First-principles data

r2SCAN predicts that an O atom (bonded to 1 In and 3 Zn; 3.20 Å from the defect) at interstitial H (charge -1; as a hydroxyl; nearest metals Zn at 2.5 Å, Ga at 2.9 Å, In at 2.9 Å, Ga at 2.9 Å and In at 3.0 Å) in amorphous In-Ga-Zn-O (In:Ga:Zn = 3:1:2) (remark: such values missed their lab check; a learned potential made the glass; it may ionize in a larger cell; metals trap two of the electrons, and in HSE06 such forms are almost never as stable as charge +1) has a NQCC C_Q for ¹⁷O of 2.96 MHz and an electric-field-gradient (EFG) asymmetry η of 0.41.
r2SCAN+rVV10//rev-vdW-DF2 predicts that the reaction 2 Mo3Si(s) + SiH2I2(g) → Mo5Si3(s) + MoI2(s) + H2(g) (remark: not checked against measurements) has an electronic reaction energy ΔE_r of -1.36 eV, a reaction free energy at 200 °C with each gas at 1 bar of -1.03 eV, a reaction free energy at 300 °C with each gas at 1 bar of -0.96 eV and a reaction free energy at 400 °C with each gas at 1 bar of -0.90 eV.